Computed values

## Hf₄AsN₄Cl₂ (R3̄m, No. 166)
r²SCAN+rVV10 results
volume per atom: 16 Å³/atom

## BaSn₇S₈ (Cm, No. 8)
r2SCAN meta-GGA results
volume per atom: 27 Å³/atom

## CsRh₅S₈ (C2/m, No. 12)
r2SCAN meta-GGA results
volume per atom: 19 Å³/atom

## La₂Ga₂As (R3̄m, No. 166)
r²SCAN+rVV10 results
volume per atom: 26 Å³/atom

## ordered Hf₀.₅Zr₁.₅TlC (P3m1, No. 156)
r2SCAN meta-GGA results
volume per atom: 18 Å³/atom

## ZnBe7O8 (Cmc21)
r2SCAN meta-GGA results
volume per atom: 7 Å³/atom

## SrLa2Nb2WO12 (I41/a)
r2SCAN meta-GGA results
volume per atom: 14 Å³/atom

## ordered Sn₀.₈₇₅Ge₀.₁₂₅O₂ (Immm, No. 71)
r2SCAN meta-GGA results
volume per atom: 12 Å³/atom